Computed values

Within HSE06+SOC, orthorhombic PdK2P2 (space group Cmcm, No. 63) is found to have an intrinsic thermopower at 900 K with a scattering rate proportional to the density of states of 522 μV/K.
Within r2SCAN+U, orthorhombic PtNiO4 (space group Cmmm, No. 65) (evaluated at temperature T = 600 K) is found to have a cubic force at classical thermal amplitudes (% of harmonic) of 18, a percentage contribution of four-phonon processes to the scattering of heat-carrying phonons of 11 and a percent of lattice heat conduction due to interband phonon tunneling of 1.
Free holes in rhombohedral barium hexafluoroplumbate (space group R-3, No. 148) was studied in HSE06+SOC, where its Seebeck coefficient S at T = 300 K and doping concentration 1e+18 cm⁻³ equals 799 μV/K, its Seebeck coefficient S at T = 300 K and doping concentration 1e+19 cm⁻³ equals 601 μV/K, its Seebeck coefficient S at T = 300 K and doping concentration 1e+20 cm⁻³ equals 403 μV/K and its Seebeck coefficient S at T = 300 K and doping concentration 1e+21 cm⁻³ equals 207 μV/K.
Within r2SCAN+rVV10, moncheite (platinum ditelluride) (evaluated at temperature T = 300 K) (remark: metallic, and in good metals electrons carry most of the heat; the lattice part leaves out scattering by electrons, so may be too high) is found to have a κe at 300 K (Wiedemann–Franz, r2SCAN) of 22 W/(m K), a κ_lat (a axis) of 18 W/(m K), a LTC along the b-axis of 18 W/(m K) and a lattice thermal conductivity κl in the c direction of 3.4 W/(m K).
tetragonal NiBa3ON2 (space group P4/mmm, No. 123) was studied in r2SCAN meta-GGA, where its highest lattice vibrational frequency equals 796 cm^-1, its highest zone-center longitudinal optical phonon frequency equals 790 cm^-1, its mean vibrational frequency equals 206 cm^-1, its Debye temperature from the first moment of the phonon density of states equals 396 K, its largest phonon band gap equals 338 cm^-1 and its phonon zero-point energy EZP equals 38.4 meV per atom.
Within PBEsol+SOC, cubic AuPt4Y (space group F-43m, No. 216) is found to have a TCR at 300 K of 0.34 % per K, a volume resistivity at 77 K of 11 μΩ-cm, a 300 K resistivity of a 8 nm line along the most conductive of the three axes of 66 μΩ-cm, a 300 K current-weighted mean free path of conduction electrons of 2.9 nm, a τ_Drude (300 K) of 5.2 fs and an electronic part of the thermal conductivity at 300 K derived from the electrical resistivity via the W–F law of 15 W/(m K).
orthorhombic Ti2CaSrO6 (space group Pmc2_1, No. 26) (evaluated at temperature T = 300 K) was studied in r2SCAN meta-GGA, where its upper cut-off frequency enclosing 50% of the integrated spectral thermal conductivity κ(ω) equals 119 cm^-1 and its upper cut-off frequency enclosing 90% of the integrated spectral thermal conductivity κ(ω) equals 367 cm^-1.
Within HSE06+SOC, electrons in BaSrNF (space group R3m) is found to have a Seebeck coefficient S at T = 300 K and doping concentration 1e+18 cm⁻³ of -375 μV/K, a Seebeck coefficient S at T = 300 K and doping concentration 1e+19 cm⁻³ of -190 μV/K, a Seebeck coefficient S at T = 300 K and doping concentration 1e+20 cm⁻³ of -105 μV/K and a Seebeck coefficient S at T = 300 K and doping concentration 1e+21 cm⁻³ of -52 μV/K.